Simulation summary

* AlTe, sheet: revTPSS electron affinity (EA) 3.13 eV